First-principles data

Task: estimate the r2SCAN+U result for YCr(BO3)2 (R-3).
Answer: mass per unit volume 4.21 g/cc and E_compound − E_competing phases 14 meV/atom

Task: estimate the r2SCAN result for the (11-21) surface of Fe3AlSi2 (P6/mmm).
Answer: E_surf 2.12 J m⁻²

Q: What does HSE06 give for LiSnI3 (R-3)?
A: The theoretical bandgap energy is 3.07 eV.

Q: What does r2SCAN give for Ti4SiC2 (Cmcm)?
A: The shear modulus is 123 GPa and the Young's modulus (Y) is 303 GPa.